First-principles data

| Crystal | Symmetry | System | Method | Principal ¹⁴N hyperfine value (smallest in size) [MHz] | Principal ¹⁴N hyperfine value (middle in size) [MHz] | Principal ¹⁴N hyperfine value (largest in size) [MHz] | Core-polarization part of the isotropic ¹⁴N hyperfine coupling [MHz] |
|---|---|---|---|---|---|---|---|
| wurtzite GaN | P63mc | Al on Ga's site next to Be on Ga's site, charge 0, spin 1/2, about Cs symmetry, nucleus: N with 1 Al at 1.89 Å and 2 Ga at 1.94 Å, with the most spin | HSE06 | -8.14 | -8.65 | 101 | -36.9 |
| BN | F$\bar{4}$3m | C–S defect pair (C$_\text{B}$–S$_\text{N}$), charge +1, spin 1/2, about C3v symmetry, nucleus: N with 1 C at 1.46 Å and 3 B at 1.56 to 1.61 Å, 1.46 Å from the atom with the most spin, mean of 3 alike | HSE06 | 4.47 | 5.19 | 6.80 | 1.04 |
| beta-Si3N4 | P63/m | Mg on Si's site next to Si on N's site, charge -2, spin 1/2, on the N site with 3 Si at a mean 1.74 Å, about Cs symmetry, nucleus: N with 2 Si at 1.65 to 1.66 Å and 1 Mg at 1.95 Å, 2.8 Å from the atom with the most spin, mean of 2 alike | HSE06 | 11.2 | 11.3 | 19.1 | -2.28 |
| wurtzite AlN | - | Sc–N defect pair (Sc$_\text{Al}$–N$_\text{i}$), charge +1, spin 1, about Cs symmetry, nucleus: N with 1 N at 1.26 Å, 1 Al at 1.83 Å and 1 Sc at 2.14 Å, part of the defect and with the most spin | HSE06 | -13.1 | 16.2 | 35.4 | -25.0 |